reaction SiH3N(CH3)2* → N(CH3)2* + SiH3* on Si-terminated NbSi2(10-12) precovered with 7.8 CH3 per nm², slab cell with a surface area of 1.53 nm² by optB88-vdW//rev-vdW-DF2 (remark: the same calculation in rev-vdW-DF2 missed its lab check on clean surfaces' barriers; the saddle has no imaginary mode on a rigid slab; the surface itself rearranges; the layer rearranges into a higher form than its reference, and a lower one may exist; may include a further rebuilding of the surface; it binds differently on the clean surface) -> energy of the transition state less that on the clean surface, both relative to the gas 2.35 eV
reaction AlH3(N(CH3)3)* → AlH3* + N(CH3)3* on Al-terminated θ-CuAl2(001) precovered with 1.1 iPr-amd per nm², 1.83 nm² cell, iPr-amd: N,N'-diisopropylacetamidinate by r2SCAN+rVV10//rev-vdW-DF2 (remark: the same calculation in rev-vdW-DF2 missed its lab check on clean surfaces' barriers; the clean surface's cell may differ in width) -> energy of the transition state less that on the clean surface, both relative to the gas 0.19 eV
reaction Rh(Me-amd)(CO)2* → Rh(CO)2* + Me-amd* on Rh(111) precovered with 10.2 Si per nm², 1.57 nm² cell, Me-amd: N,N'-dimethylacetamidinate by RPBE//rev-vdW-DF2 (remark: the surface itself rearranges; it binds differently on the clean surface) -> energy of the transition state less that on the clean surface, both relative to the gas -1.09 eV
SiHCl3* dissociation into SiCl3* and H* on the Si-terminated (112) surface of tetragonal MoSi2 with 6.5 preadsorbed Br atoms per nm², slab cell with a surface area of 1.24 nm² by rev-vdW-DF2 (remark: this method missed its lab check on clean surfaces' barriers; the layer has a lower arrangement that the search missed; the surface itself rearranges; counts from the reactant's rearranged layer; the top may be too high, as its layer is in a higher form than the reactant's; it binds differently on the clean surface) -> energy of the transition state less that on the clean surface, both relative to the gas 1.17 eV
bond-breaking step MoOCl4* → MoCl4* + O* on chlorine-precovered molybdenum (321), 7.2 Cl nm⁻², slab cell with a surface area of 1.11 nm² by RPBE//rev-vdW-DF2 (remark: the layer rearranges into a higher form than its reference, and a lower one may exist; the clean surface's value is doubtful; further bonds break past the saddle) -> energy of the transition state less that on the clean surface, both relative to the gas 5.36 eV
the reaction Ir(cod)(Cp)* + O* → Ir(cyclo[CCH2CH2CHCHCH2CH2CH])(Cp)* + OH* on Ir(111) precovered with 7.4 O per nm², 1.61 nm² cell, cod: 1,5-cyclooctadiene by rev-vdW-DF2 (remark: this method missed its lab check on clean surfaces' barriers; the barrier may be too high, as the path starts above the reactants' lowest state; the clean surface's cell may differ in width) -> energy of the transition state less that on the clean surface, both relative to the gas 1.18 eV
the reaction NiCp(NO)* → Ni(cyclo[CCHCHCHCH])(NO)* + H* on Ni-terminated δ-Ni2Si(100) (axes b < a < c) precovered with 4.8 I per nm², 1.05 nm² cell by optB88-vdW//rev-vdW-DF2 (remark: the same calculation in rev-vdW-DF2 missed its lab check on clean surfaces' barriers; it binds differently on the clean surface) -> energy of the transition state less that on the clean surface, both relative to the gas 1.47 eV
surface reaction Ru(CO)4_ads → Ru(CO)3_ads + CO_ads on Ru(0001) with a H precoverage of 9.8 × 10¹⁴ atoms/cm², slab cell with a surface area of 1.02 nm² by r2SCAN+rVV10//rev-vdW-DF2 (remark: the same calculation in rev-vdW-DF2 missed its lab check on clean surfaces' barriers; the clean surface's value is doubtful) -> energy of the transition state less that on the clean surface, both relative to the gas 0.68 eV